Computed values

## ZrTiSe$_{4}$, 2D form, biaxial strain ε$_{∥}$ = +1%
HSEsol results
electron affinity: 5.31 eV

## CdBr2, sheet, on the lattice of CdCl2
GGA-PBE results
electron affinity: 3.82 eV

## Ga$_{2}$TeSe, 2D form
GGA-PBEsol results
remark: doubtful
electron affinity: 4.44 eV

## SnGeRhVTe$_{6}$, 2D form, biaxial strain ε$_{∥}$ = +4.8%
HSE06 results
remark: doubtful
electron affinity: 4.48 eV

## indium(II) telluride, 2D form, in-plane uniaxial ε = +0.5%, ⊥ shortest lattice translation
revPBE+SOC results
electron affinity: 3.95 eV

## PtPdSe$_{2}$S$_{2}$, 2D form, +1.5% uniaxial strain along the shortest lattice vector, other dimensions fixed
HSE06@PBE results
remark: doubtful
electron affinity: 4.34 eV

## W$_{2}$MoS$_{3}$Se$_{3}$, 2D form, in-plane uniaxial ε = +2.4%, ⊥ shortest lattice translation
BLYP results
remark: doubtful
electron affinity: 3.68 eV

## BiSbSeTe$_{2}$, 2D form
PBE+rVV10L results
remark: doubtful
electron affinity: 4.46 eV

## Hf$_{2}$ZrS$_{2}$Se$_{4}$, 2D form, in-plane uniaxial ε = +2.25%, ⊥ shortest lattice translation
optB86b-vdW results
electron affinity: 5.11 eV

## ZnSnO$_{2}$, 2D form
GGA-PBEsol results
remark: doubtful
electron affinity: 3.09 eV

## MnBiSbSe$_{4}$, 2D form
GGA-PBE results
electron affinity: 4.67 eV

## Hf$_{4}$P$_{2}$Se$_{3}$SCl$_{2}$, 2D form
HSE06@PBE results
remark: doubtful
electron affinity: 4.82 eV

## HfPt2SSe5, sheet, -2% uniaxial strain along a shortest lattice vector
GGA-PBE results
remark: doubtful
electron affinity: 4.72 eV

## PbSnO2, sheet, +0.75% uniaxial strain along a shortest lattice vector
revPBE results
remark: doubtful
electron affinity: 3.03 eV

## molybdenum(IV) selenide, 2D form, biaxial strain ε$_{∥}$ = -0.5%
GGA-PBEsol results
electron affinity: 3.76 eV

## GaTeCl, 2D form
r²SCAN results
electron affinity: 4.16 eV